Calculated properties

crystal & space group & system & functional & remark & result \\
\hline
thermal ALD cycle WOCl4 / purge / SiH4 / purge for W on W(110) & - & doses: 10 Pa for 2 s then 100 Pa for 10 s, with 5 s purges & a mean-field microkinetic model on rev-vdW-DF2 (worse than guessing on published processes) & this model missed its lab check; some by-products' volatility is assumed; rests on which adsorbates are assumed to crowd each other; the precursor may go on decomposing, so the real window may end far lower; the film may be impure; by-products leave only because the model's crowding weakens their binding; the window has gaps; near this end, the outcome rests on a by-product's vapour pressure, which is very unsure & bottom of the ALD process temperature window, scan of 50–400 °C 150 °C \\
wurtzite aluminium nitride & - & Se-on-N substitution, charge 0, spin 1/2, about Cs symmetry, nucleus: Se with 4 Al at 2.28 to 2.36 Å, part of the defect, 2.36 Å from the atom with the most spin & DFT-HSE06 & - & Voronoi spin population of the atom 0.000 electrons \\
4H-SiC(0001) with one OH group on each top-layer Si & - & reaction O-H* + ZnEt2 → O-ZnEt* + C2H6 (first ligand exchange), 0.98 nm² cell & transition-state theory on r2SCAN+rVV10 & this method missed its lab check on barriers; on the hexagonally stacked one of this polytype's two terraces & common logarithm of the rate coefficient in s⁻¹ for reaction from the adsorbed state at T = 100 °C 7.2; common logarithm of the rate coefficient in s⁻¹ for reaction from the adsorbed state at T = 200 °C 8.2; common logarithm of the rate coefficient in s⁻¹ for reaction from the adsorbed state at T = 300 °C 8.9; common logarithm of the rate coefficient in s⁻¹ for reaction from the adsorbed state at T = 400 °C 9.4 \\
ZrN(100) slab, initially bare, with F surface coverage of 14.3 atoms per square nanometre & - & reaction F(g) → F(surface), 0.84 nm² cell & r2SCAN+rVV10 & not checked against measurements; a rebuilt layer, which a real surface needn't reach; the slab may be too thin & ΔEr averaged over coverage from 0 to this value -5.63 eV \\
clean In0.5Ga0.5As(110) & - & etch step *GaBr2 + Br2(g) → *GaBr2-Br + Br (on 1 As), where Br is shared with In (Br2 splitting its Br-Br bond; once the site has reacted with 2 Br2), 1.46 nm² cell & r2SCAN+rVV10 & not checked against measurements; the alloy is an ordered stand-in; the reference surface relaxed to a lower form & adsorption energy before reaction (negative if bound) -0.37 eV; ΔE from the separated reactants to the product -2.39 eV \\
CH3Br* → CH3* + Br* on the Al-terminated D0₂₃ ZrAl3(110) surface & - & - & rev-vdW-DF2 & this method missed its lab check & barrier height from the adsorbed reactant to the transition state 0.27 eV; ETS relative to the gas-phase reactant -0.16 eV \\
amorphous 1:4:1 indium-gallium-zinc oxide & - & Ga atom (bonded to 5 O; to 4 O without the defect; 3.59 Å from the defect) at an O vacancy holding one H (charge +1; as H on metal; the missing O was bonded to 1 In, 1 Ga and 1 Zn; nearest metals Ga at 1.9 Å, In at 2.2 Å, Zn at 2.2 Å, Ga at 3.4 Å and Ga at 3.6 Å) & HSE06 on r2SCAN geometries & such values missed their lab check; a learned potential made the glass & C_Q(⁷¹Ga) -27.2 MHz \\
interstitial Co in amorphous Na2Si2O5 & - & charge -1, Fermi level at mid-gap, mean over cells' lowest sites & HSE06 on r2SCAN geometries & not checked against measurements; a learned potential made the glass & formation energy with μ_Co set to the energy of an isolated Co atom 0.75 eV \\
elementary step RhCl(CO)2* → RhCl(CO)* + CO* over Rh(111) in the presence of 5.0 preadsorbed C2H5 species per nm² & - & 1.01 nm² cell & harmonic transition-state theory on r2SCAN+rVV10//rev-vdW-DF2 & the same calculation in rev-vdW-DF2 missed its lab check on clean surfaces' barriers; the layer rearranges into a higher form than its reference, and a lower one may exist; the saddle has no imaginary mode on a rigid slab; the slab's lower magnetic state isn't used; may be too fast, as any rise to the separated fragments isn't counted & log10 of the forward rate coefficient in s⁻¹ at 200 °C 12.7; log10 of the forward rate coefficient in s⁻¹ at 300 °C 12.7; log10 of the forward rate coefficient in s⁻¹ at 400 °C 12.6 \\
zinc-blende InP & F-43m & interstitial Ni, charge +1, 1 unpaired electron, no free-carrier scattering & PBEsol (partly with r2SCAN force constants) + T-matrix and Boltzmann transport & the same calculation in r2SCAN missed its lab check on dopants that give free carriers; the defect's scattering is probably a little low; leaves out scattering by the defect's spin or reorientation; from a small supercell, whose images affect the defect strongly; sensitive to a small gap between the defect's levels & lattice thermal conductivity κL (300 K, 1e17 defects/cm³) 50.9 W m-1 K-1; 300 K lattice thermal conductivity at a defect density of 1E18 cm-3 48.9 W m-1 K-1; lattice thermal conductivity at 300 K for a defect concentration of 1 × 10¹⁹ cm⁻³ 37.9 W m-1 K-1; lattice contribution to the thermal conductivity at 300 K with 1 × 10²⁰ defects per cm³ 20.0 W m-1 K-1; lattice thermal conductivity at 300 K for a defect concentration of 1 × 10²¹ cm⁻³ 9.47 W m-1 K-1 \\
amorphous 3:2:1 indium-gallium-zinc oxide & - & O atom (neighbours Ga at 1.90 Å (which has 5 O), In at 2.15 Å (6 O), Zn at 2.20 Å (5 O), In at 2.27 Å (5 O)), defect-free, quenched sample 3, 1 eV broadening, energy scale calibrated to ZnO's measured peak & r2SCAN with a full core hole & such values missed their lab check; a learned potential made the glass & X-ray absorption onset E_onset at the O K edge (0.25 Mb criterion) 532.03 eV; centre of gravity of the oxygen K-edge X-ray absorption spectrum over 528–548 eV 538.55 eV; 1st peak energy in O K-XANES (of 4 peaks) 534.0 eV; O K-edge XAS peak position (peak 2 of 4) 538.4 eV; energy of the 3rd of 4 peaks in the O K-edge XAS spectrum 541.3 eV; E_peak (O K-edge XAS, peak 4 of 4) 544.9 eV \\
bare α-Al2O3(1-102) & - & surface Al atom (bonded to 5 O, and to Cl of the adsorbate; 0.2 Å below the adsorbate-free surface's top heavy atom; one of 2 alike) beside intact adsorbed HfCl4, coverage 0.82 per nm² & r2SCAN on r2SCAN+rVV10 geometries & - & ground-state q_Bader(Al) 2.50 e; Bader charge of Al with the core hole (hole charge included) 2.88 e; spread of initial-state Al 2p3/2 binding-energy shifts over like sites (maximum minus minimum) 0.13 eV \\
interstitial F in amorphous In-Ga-Zn oxide (In:Ga:Zn = 5:1:3) & - & - & HISS & a learned potential made the glass; not checked against measurements; a lower hop is often missed; one hop doesn't show how mobile it is & standard deviation over sites of the lowest single-hop barrier for F migration, charge -1 0.44 eV \\
titanium(III) nitride (TiN) & Fm-3m & B randomly substituted for N, 2.9 per 100 lattice sites, or 6% of the N sites & r2SCAN on PBEsol geometries & - & density of states at the Fermi level 0.38 states/(eV atom) \\
Si–O cleavage reaction Si(OSiH3)(CH3)2–OSiH3 + HF + H3PO4 in water (cluster model of low-k OSG) & - & 3 further explicit waters, etchant at 1 mol/L, its parts already together, associative path & LC-ωPBE-D3(BJ)/SMD//B3LYP-D4 & this method missed its lab check; in ωB97M-V/SMD it lies below a neighboring minimum, so is no barrier from that side & free energy of the second transition state (Si–O bond breaking and hydrogen transfer) with respect to the isolated reactants at 25 °C 77.9 kJ mol⁻¹ \\
diindium trioxide (In2O3) & Ia-3 & bixbyite-type structure, in shear on (011) along [11-1], other stresses relaxed & RPBE & - & Cauchy shear stress τ under 1.4% shear deformation 0.78 GPa; Cauchy shear stress τ under 3.5% shear deformation 1.95 GPa; Cauchy shear stress τ under 7% shear deformation 3.86 GPa; Cauchy shear stress τ under 10.5% shear deformation 5.69 GPa; Cauchy shear stress τ under 14% shear deformation 7.37 GPa; Cauchy shear stress τ under 17.5% shear deformation 8.76 GPa \\
fluorinated monoclinic HfO2(001), with 7.6 bridging F per nm², after replacing 2.8 O per nm² by 2 F each & - & 1.05 nm² cell & rev-vdW-DF2//r2SCAN+rVV10 & a rebuilt layer, which a real surface needn't reach; the starting surface has a lower form & surface-modification-induced change in vacuum level relative to the electrostatic potential at the slab center 0.87 eV \\
amorphous 3:1:2 indium-gallium-zinc oxide & - & In atom (bonded to 5 O; 3.77 Å from the defect) at interstitial H (charge +1; as a hydroxyl; nearest metals Zn at 2.5 Å, In at 2.5 Å, In at 2.8 Å, In at 2.9 Å and Ga at 2.9 Å) & HSE06 on r2SCAN geometries & such values missed their lab check, which had only other elements; a learned potential made the glass & C_Q (e²qQ/h) of ¹¹⁵In 138 MHz \\
Sb_Ta in a-Ru37Ta37N26 & - & mean over sites & RPBE on r2SCAN geometries & not checked against measurements; a learned potential made the glass; some hops differ from the host atom's; only 2 sites gave a value; sites were chosen for an easy hop of the host's atom & energy gained on bringing a Ta vacancy from far away to a neighbouring site 0.39 eV \\
2H-WSe2 & P63/mmc & Cl on Se's site next to P on Se's site, 2H polytype, at the measured lattice, charge 0, C3v symmetry & DFT-r2SCAN & - & average distance between the defect P atom and 3 neighboring W atoms 2.429 Å; average distance between the defect Cl atom and 3 neighboring W atoms 2.467 Å; total magnetic moment (spin contribution) 0 μB \\
bare Ge(100), with buckled dimers (p(2×2)) & - & surface Ge atom (bonded to 3 Ge, and to W of the adsorbate; 0.2 Å below the adsorbate-free surface's top heavy atom) beside reacted W(CO)6 (split into C5O5W (on Ge) and CO (on Ge)), coverage 0.78 per nm² & r2SCAN+rVV10 & other products may be lower & length of the shortest germanium–germanium bond 2.48 Å; maximum Ge–Ge bond length 2.58 Å; distance from surface Ge to the bonded W atom of the adsorbate 2.64 Å \\
beta-trisilicon tetranitride & P6_3/m & Ag-on-Si substitution, charge -1, spin 1, about Cs symmetry, nucleus: Si with 4 N at 1.67 to 1.74 Å, 3.2 Å from the atom with the most spin & DFT-HSE06 & the isotropic part lacks core polarization & ²⁹Si a_iso 5.72 MHz; axial component b of the ²⁹Si hyperfine tensor (A∥ = a + 2b) -0.99 MHz \\
otherwise H-covered Si(110) & - & reaction Si2H6(g) → Si2H5* + H* (dissociative adsorption) at two top atoms that face each other across a trough (bare Si and bare Si), 1.25 nm² cell & r2SCAN+rVV10 & this method missed its lab check on barriers; a barrierless path may exist & energy barrier measured from the adsorbed state 0.15 eV; transition-state energy relative to the separated reactants -0.11 eV; backward reaction barrier 2.35 eV; overall barrier height, largest energy difference between any state and a later, higher one 0.15 eV \\
V_N–H complex near the Si3N4/polar GaN interface & - & 1.4 Å into the amorphous Si3N4 from interface 2, the N face, (000-1), of GaN against Si3N4 & DFT-r2SCAN & one site in one model; a metastable level in HSE06; the passivant doesn't stay bonded at the defect; the same calculation in HSE06 missed its lab check & ε(+1/0) − E_VBM, GaN 0.48 eV \\
elementary step Ir(CH2CHCH2)3* → Ir(CH2CHCH2)2(CH2CCH2)* + H* on CH3C-covered Ir(111) with 5.0 preadsorbed CH3C per nm² & - & 1.61 nm² cell & r2SCAN+rVV10//rev-vdW-DF2 & the same calculation in rev-vdW-DF2 missed its lab check on clean surfaces' barriers; the barrier may be too low, as DFT didn't follow the whole path & barrier height from the adsorbed reactant to the transition state 0.36 eV; reverse activation barrier from the separately adsorbed products 2.68 eV \\
O interstitial defect in the vicinity of the orthorhombic HfO2(100)/a-SiO2 interface & - & 0.5 Å into the amorphous SiO2 from interface 1, bonded to 1 Hf + 1 O at charge +1, bonded to 1 Hf + 1 Si at charge -2, Fermi level at the VBM of orthorhombic HfO2, against O2 molecules & DFT-r2SCAN & one site in one model; not checked against measurements & E^f (q = +1) -0.13 eV; E^f (q = 0) 1.13 eV; E^f (q = -1) 2.59 eV; E^f (q = -2) 3.40 eV \\
reaction of H3PO4(aq) with the low-k SiOCH model cluster Si(CH3)(OH)2-OSiH3 that cleaves the Si–O bond & - & 2 further explicit waters, etchant at 1 mol/L, associative path & r2SCAN-D4/SMD//B3LYP-D4 & this method missed its lab check & Gibbs free energy barrier at 25 °C (largest rise from the reactants or any preceding minimum) 71.9 kJ mol⁻¹; log₁₀(k_TST/s⁻¹) per bond (25 °C, [etchant] = 1 M) 0.2 \\
molybdenum (110) with 0.5 monolayer of adsorbed oxygen in threefold hollow sites, forming a (2×1) superstructure & - & one impact of a neutral 50 eV Ar atom, incident at 75° from the normal, on a line that passes 1.74 Å from O 1.1 Å above the top and 1.92 Å from O 1.1 Å above the top, slab at 0 K & RPBE on r2SCAN geometries & not checked against measurements; one trajectory, not a mean & net energy change of the relaxed slab plus any departed species at rest, relative to the pristine slab and the free projectile 0.36 eV \\
amorphous Si2N2O with surface concentrations [NH2] = 1.7 nm⁻², [OH] = 3.4 nm⁻² and [NH] = 3.4 nm⁻² & - & etch step (*N)(*O)2Si(NH2) + HF(g) + HF(g) → (*N)(*O)SiF(NH2) + *OH + HF(g) (HF breaking the Si-O back bond, with a second HF as the proton's relay), at the Si that starts bonded to O at 1.63, O at 1.64, N at 1.71 and N at 1.72 Å, whose 1.63 Å bond breaks, 1.18 nm² cell & rev-vdW-DF2//r2SCAN+rVV10 & r2SCAN+rVV10 missed its lab check on barriers; a higher saddle may lie on the way; its edge-sharing tetrahedra may be unusually reactive; one patch of a glass that a learned potential made; one site of one small amorphous model; the surface is metastable, as it has a lower form & activation energy Ea with respect to the adsorbed reactant state 1.21 eV; transition-state energy relative to the separated reactants -0.51 eV; activation energy of the reverse reaction starting from the adsorbed products 0.49 eV \\
fluorinated monoclinic ZrO2(001), with 7.5 bridging F per nm² & - & etch step *ZrF2 + *O + HF(g) + H2O(g) → *ZrF2-F + *O-H + H2O(g) (HF splitting its H-F bond over ZrF2 and O, with H2O as the proton's relay), 1.07 nm² cell & rev-vdW-DF2//r2SCAN+rVV10 & not checked against measurements; no saddle was found; the barrier from the intact adsorbed state is unknown & overall Ea (max. rise from any state to a later one, incl. desorption) 0.62 eV \\
reactant-complex minimum on the gas-phase potential energy surface for the protolysis WBr5 + (CH3)3CNH2 → W((CH3)3CNH)Br4 + HBr & - & doublet & PBE0-D3(BJ)//ωB97X-D3(BJ) & not checked against measurements; strong spin-orbit coupling is left out & enthalpy change from the free reactants at 298 K -119.3 kJ mol⁻¹ \\
bromellite (beryllium monoxide) & - & interstitial Cu (Cu_i) diffusion, path: the lowest for long-range travel within one plane, charge 0 & DFT-r2SCAN & a rival form or path lies close; the supercell may bias an open shell's anisotropy; not checked against measurements & rate of change of the diffusion barrier with equibiaxial tensile strain in the (001) plane 34 meV/%; (∂Em/∂ε)_min over orientations, uniaxial stress along [100], tension positive 9 meV/%; maximum strain derivative of the migration barrier over orientations, uniaxial stress along [100] (tensile strain positive) 14 meV/% \\